Computed values

r2SCAN run on Ag8F48RuV7 (R-3, #148) finished: formation energy from the elements = -2.47 eV/atom
r2SCAN+U run on Ca3FeAlSi3O12 (Ia-3) finished: formation energy from the elements = -3.18 eV/atom